DFT results

Formula & Case & Functional & Remark & Bader charge of the reacting Al atom at the transition state [e] & Bader charge of the reacting O atom at the transition state [e] & Bader charge of the reacting Mo atom at the transition state [e] & Bader charge of the reacting Cl atom at the transition state [e] \\
\hline
amorphous Al2O3 with 7.2 OH per nm² & reaction [C2H3O2]* + MoCl5 → Cl* + [C2H3O2]MoCl4* at a full inhibitor layer of acetic acid (bound by AcOH + OH* → C2H3O2* + H2O; 5.4 per nm²), 1.11 nm² cell & r²SCAN+rVV10 & an unconfirmed saddle; one patch of a glass that a learned potential made; other bonds change too; the reference layer relaxed to a lower form; the slab has a lower form & 2.58 & -1.27 & 2.22 & -0.77 \\